Crystal & Symmetry & Theory & Remark & Energy of mixing from NbRhP and NbRhAs in the Pnma structure [meV/atom] \\
\hline
Nb2Rh2AsP & P21/m & optB86b-vdW & doubtful: it includes the strain energy of another functional's geometry & 0.292 \\